Computed values

| formula | symmetry | case | functional | minimum Ar–Ru interatomic distance in charge state +2 [Å] | minimum Ar–Ru interatomic distance in charge state +1 [Å] | minimum Ar–Ru interatomic distance in charge state 0 [Å] |
|---|---|---|---|---|---|---|
| FeSi-type RuSi | P213 | interstitial Ar | HSE06 | 2.15 | 2.16 | 2.16 |